PbPd2Ba2 (space group P4/mbm, tetragonal); DFT (r2SCAN); density ρ: 7.98 g/cm^3; energy relative to the most stable decomposition products: 106 meV atom⁻¹; cohesive energy (E_coh): 3.62 eV atom⁻¹; DOS(E_F): 0.47 per eV per atom
Fe2MnF6 (space group P42/mnm, tetragonal); r2SCAN+U; density ρ: 4.12 g/cm^3; energy relative to the most stable decomposition products: 2 meV atom⁻¹
Sr4Fe4O11 (space group I4/mmm); r2SCAN+U; density ρ: 5.33 g/cm^3; energy relative to the most stable decomposition products: 10 meV atom⁻¹
BeCN2 (space group I-4m2, tetragonal); DFT (r2SCAN); density ρ: 2.15 g/cm^3; energy relative to the most stable decomposition products: 57 meV atom⁻¹; cohesive energy (E_coh): 5.79 eV atom⁻¹
FeMgLa2O6 (space group P21/c, monoclinic); r2SCAN+U; density ρ: 6.28 g/cm^3; energy relative to the most stable decomposition products: 14 meV atom⁻¹
Cs4KGdTe4 (space group I222); DFT-PBE; density ρ: 3.75 g/cm^3; energy relative to the most stable decomposition products: 25 meV atom⁻¹; cohesive energy (E_coh): 2.88 eV atom⁻¹
SnInNaS4 (space group Pmma, orthorhombic); DFT (r2SCAN); density ρ: 3.78 g/cm^3; energy relative to the most stable decomposition products: 9 meV atom⁻¹; cohesive energy (E_coh): 3.50 eV atom⁻¹; vs measured: SnInNaS4 (hexagonal): density 3.102 g/cm³ (X-ray density)
SnTi2 (space group P63/mmc, hexagonal); DFT (r2SCAN); density ρ: 6.52 g/cm^3; energy relative to the most stable decomposition products: 14 meV atom⁻¹; cohesive energy (E_coh): 4.58 eV atom⁻¹
AgTlTe (space group Pnma, orthorhombic); DFT (r2SCAN); density ρ: 8.55 g/cm^3; energy relative to the most stable decomposition products: -12 meV atom⁻¹; cohesive energy (E_coh): 2.67 eV atom⁻¹
GaLaSi (space group I41md, tetragonal); DFT-PBE; density ρ: 5.81 g/cm^3; energy relative to the most stable decomposition products: -39 meV atom⁻¹; cohesive energy (E_coh): 4.53 eV atom⁻¹; DOS(E_F): 0.30 per eV per atom
NiAgAsO4 (space group R-3, rhombohedral); DFT (r2SCAN); density ρ: 5.39 g/cm^3; cohesive energy (E_coh): 4.18 eV atom⁻¹
MnMgB2O5 (space group P-1, triclinic); r2SCAN+U; density ρ: 3.35 g/cm^3; energy relative to the most stable decomposition products: 0 meV atom⁻¹
KCu3S2 (space group P-3m1); r2SCAN+rVV10; density ρ: 3.64 g/cm^3; energy relative to the most stable decomposition products: 25 meV atom⁻¹; cohesive energy (E_coh): 3.81 eV atom⁻¹; vs measured: KCu3S2 (CsAg3S2 type, C2/m): density 4.46 g/cm³ (X-ray density, X-ray diffraction)
Au2Ni3Hf (space group Cmc21, orthorhombic); DFT (r2SCAN); density ρ: 14.57 g/cm^3; energy relative to the most stable decomposition products: 53 meV atom⁻¹; cohesive energy (E_coh): 4.84 eV atom⁻¹; DOS(E_F): 0.45 per eV per atom
Zn14Ni3Ca2 (space group R-3m, rhombohedral); DFT (r2SCAN); density ρ: 6.87 g/cm^3; energy relative to the most stable decomposition products: -30 meV atom⁻¹; cohesive energy (E_coh): 2.32 eV atom⁻¹; DOS(E_F): 0.40 per eV per atom
NaNbO3 (space group Fd-3m); DFT (r2SCAN); density ρ: 3.86 g/cm^3; energy relative to the most stable decomposition products: 118 meV atom⁻¹; cohesive energy (E_coh): 5.83 eV atom⁻¹; vs measured: NaNbO3 (lueshite, Pbcm): density 4.44 g/cm³
SnBaS2 (space group P21/c, monoclinic); DFT (r2SCAN); density ρ: 4.48 g/cm^3; energy relative to the most stable decomposition products: -19 meV atom⁻¹; cohesive energy (E_coh): 4.31 eV atom⁻¹; vs measured: density 4.6298 g/cm³ (monoclinic, X-ray density)
ScCdIn2 (space group P4/mmm); DFT (r2SCAN); density ρ: 7.32 g/cm^3; cohesive energy (E_coh): 2.87 eV atom⁻¹; DOS(E_F): 0.33 per eV per atom
UO2Cl (space group Cmcm, orthorhombic); r2SCAN+rVV10; density ρ: 6.64 g/cm^3; cohesive energy (E_coh): 6.35 eV atom⁻¹
GaZnIr4KAs2 (space group P4/mmm, tetragonal); DFT (r2SCAN); density ρ: 11.21 g/cm^3; energy relative to the most stable decomposition products: 91 meV atom⁻¹; cohesive energy (E_coh): 4.77 eV atom⁻¹; DOS(E_F): 0.38 per eV per atom
La3IrO7 (space group Cmcm); r2SCAN+rVV10; density ρ: 7.61 g/cm^3; energy relative to the most stable decomposition products: -16 meV atom⁻¹; cohesive energy (E_coh): 6.57 eV atom⁻¹
U5Ga3N (space group P63/mcm); DFT (r2SCAN); density ρ: 12.13 g/cm^3; energy relative to the most stable decomposition products: 104 meV atom⁻¹; cohesive energy (E_coh): 4.94 eV atom⁻¹; DOS(E_F): 1.27 per eV per atom
AuCsTe (space group Pmma, orthorhombic); DFT (r2SCAN); density ρ: 6.18 g/cm^3; energy relative to the most stable decomposition products: -71 meV atom⁻¹; cohesive energy (E_coh): 2.96 eV atom⁻¹
Na4AgF3 (space group P63/mmc); DFT (r2SCAN); density ρ: 3.67 g/cm^3; cohesive energy (E_coh): 3.39 eV atom⁻¹; DOS(E_F): 0.083 per eV per atom
lepidocrocite (iron oxyhydroxide) (space group Cmc21, orthorhombic); DFT (r2SCAN); density ρ: 3.99 g/cm^3; energy relative to the most stable decomposition products: 33 meV atom⁻¹; cohesive energy (E_coh): 4.58 eV atom⁻¹; vs measured: density 3.961 g/cm³ (lepidocrocite, X-ray)
MnCs2Br5 (space group P4/mmm, tetragonal); r2SCAN+U+rVV10; density ρ: 4.03 g/cm^3; energy relative to the most stable decomposition products: 33 meV atom⁻¹
Ac3Fr2SbPo4 (space group R-3m, rhombohedral); r2SCAN+rVV10; density ρ: 7.40 g/cm^3; energy relative to the most stable decomposition products: 3 meV atom⁻¹
Ga3Zn3Nb (space group R-3m, rhombohedral); DFT (r2SCAN); density ρ: 7.07 g/cm^3; energy relative to the most stable decomposition products: -2 meV atom⁻¹; cohesive energy (E_coh): 2.97 eV atom⁻¹; DOS(E_F): 0.20 per eV per atom
CaHF3 (space group Pna21, orthorhombic); DFT-PBE; density ρ: 2.77 g/cm^3; energy relative to the most stable decomposition products: 36 meV atom⁻¹; cohesive energy (E_coh): 4.51 eV atom⁻¹
UPdBa2O6 (space group I4/m, tetragonal); r2SCAN+rVV10; density ρ: 7.66 g/cm^3; energy relative to the most stable decomposition products: 34 meV atom⁻¹; cohesive energy (E_coh): 6.02 eV atom⁻¹
WB5 (tungsten pentaboride) (space group P-6m2, hexagonal); DFT-PBE; density ρ: 7.94 g/cm^3; energy relative to the most stable decomposition products: 19 meV atom⁻¹; cohesive energy (E_coh): 6.79 eV atom⁻¹; DOS(E_F): 0.18 per eV per atom
Ni2In-type strontium fluoride (space group P63/mmc, hexagonal); DFT (r2SCAN); density ρ: 4.97 g/cm^3; energy relative to the most stable decomposition products: 139 meV atom⁻¹; cohesive energy (E_coh): 5.29 eV atom⁻¹; vs measured: SrF2 (Fm-3m): density 4.24 g/cm³ (293 K), cohesive energy 5.28 eV per atom (heats of formation)